At the MACE-MPA-0 (machine-learned potential) level, a neutral missing Ni atom (VNi) (site 1 of 4) in Ni8ScLa3 in Cm (36-atom cell, chemical potentials of the pure elements) shows a defect formation enthalpy ΔHf of 1.2 eV.

According to r2SCAN meta-GGA, the (001) surface of HfTiGe in I4/mmm (14.7 Å film) has an E_surf of 1.9 J m⁻².

According to HSE06 hybrid DFT, vanadium incorporated on the Ta sublattice in TaO2 (tantalum dioxide) in I41/a (site fraction 1/8) (remark: doubtful: it includes the strain energy of another functional's geometry) has a substitution energy of -1.1 eV.

According to DFT (PBEsol), Zn2PdCo (110) in P4/mmm (slab thickness = 8.2 Å) has an E_surf of 1.7 J m⁻².

According to r2SCAN meta-GGA, O substituting for N (site 2 of 6) in Zr4TiNbN6 in P3m1 (1 in 24) (remark: doubtful: the cells may differ in a second way, such as a distortion that only some of them made, so their differences needn't come from the stated change) has a substitution energy of -1.5 eV.

According to r2SCAN meta-GGA, Rh2FeHf3 in P4/mmm has a net magnetization of 0.2 μB/atom.

At the r2SCAN meta-GGA level, Ni6GeTe2 in I4mm shows a single-crystal elastic constant C33 of 170.5 GPa, a single-crystal elastic constant C44 of 67.71 GPa, a ν_VRH of 0.328, a vL (polycrystal) of 4.645 km/s, a S-wave velocity of the polycrystalline material of 2.350 km/s and a Debye temperature (elastic) of 322.6 K.

According to DFT-LDA, a neutral missing In atom (VIn) (site 3 of 3) in AlGa2In3P6 in Pm (supercell of 24 atoms) (remark: doubtful: the moment doesn't fit the electron count, so bands are partly filled on this k-mesh) has a total magnetization of the cell of 0.844 Bohr magnetons and a maximum site-projected spin moment of 0.343 Bohr magnetons.

According to DFT-LDA, AlNiMoTa (110) in F-43m (slab thickness = 6.5 Å) (remark: doubtful: it includes the strain energy of another functional's geometry) has an E_surf of 2.6 J m⁻².

At the HSE06 hybrid DFT level, Zn substituting for Ga in AuGaTe2 in I-42d (1 in 8) shows a calculated widest DOS gap near the Fermi level EF of 0.282 eV and a calculated energy gap between occupied and unoccupied states of 0.000 eV.

At the vdW-DF-cx level, NiCu in C2/m (remark: doubtful: it includes the strain energy of another functional's geometry) shows an E_form of 0.0 eV per atom.

According to B3PW91, Pd incorporated on the Nb sublattice (PdNb) in ferroelectric lithium niobate in R3c (site fraction 1/8) has a calculated widest DOS gap near the Fermi level EF of 1.695 eV, a total magnetization of the cell of 1 Bohr magnetons and a maximum site-projected spin moment of 0.245 Bohr magnetons. In the lab, LiNbO3 (R3c) shows an optical gap of 3.9 eV (single crystal, 298 K, approximate, absorption edge near 320 nm, undoped, unreduced).

According to r2SCAN meta-GGA, a neutral Zr-on-Ge antisite in Zr5Ge2Sb in Fmmm (32-atom cell) has a DOS near EF (about ±0.4 eV) of 0.752 states/eV per atom.

According to PET-OMat-S (machine-learned potential), Pd2Co3Fe in P3m1 has a single-crystal elastic constant C44 of 46.61 GPa, a ν_VRH of 0.323, a vL (polycrystal) of 4.858 km/s, a S-wave velocity of the polycrystalline material of 2.483 km/s and a Debye temperature (elastic) of 355.1 K.

At the r2SCAN meta-GGA level, Cd substituting for Ga in Zr2GaC in R-3m (14.3% Cd) shows a DOS near EF (about ±0.4 eV) of 0.375 states/eV per atom.

At the MEAM (force field) level, Co3Fe2Mn in Cmmm shows a frequency of the lowest Γ-point optical mode (negative values denote imaginary frequencies) of 28.81 cm-1.

At the r2SCAN meta-GGA level, Ga4IrFeY2 in Amm2 (remark: not the ground state) shows a net magnetization of 0.3 μB/atom.

At the HSE06 hybrid DFT level, LuHf2In5 in Cmmm shows an E_form of -0.2 eV per atom.

According to optB86b-vdW, Cu2Au (001) in I41/amd (slab thickness = 5.7 Å) (remark: doubtful: it includes the strain energy of another functional's geometry) has an E_surf of 1.4 J m⁻².

At the DFT (PBEsol) level, Ag2SrGeS4 in I222 (remark: doubtful: the gap is so narrow that the bands may be inverted) shows an electron effective mass of 0.24 m₀.

At the HSE06 hybrid DFT level, a (11-20)-oriented surface of KNbO3 (potassium niobate) in R-3 (slab thickness = 10.9 Å) shows a calculated smallest direct gap of 5.562 eV.

According to r2SCAN+D3(BJ), a neutral missing Ga atom (VGa) (site 3 of 3) in Ga2InP3 in P2 (24-atom cell, chemical potentials of the pure elements) has a defect formation enthalpy ΔHf of 4.7 eV.

According to r2SCAN meta-GGA, ordered K0.5Li0.5CuCl2 (001) in I222 (slab thickness = 12.0 Å) has an E_surf of 0.1 J m⁻².

According to HSE06 hybrid DFT, a neutral missing Zn atom (VZn) (site 1 of 2) in ordered Cd0.375Hg0.375Zn0.25Se in Cmm2 (supercell of 32 atoms) has a calculated widest DOS gap near the Fermi level EF of 1.072 eV and a calculated energy gap between occupied and unoccupied states of 0.000 eV.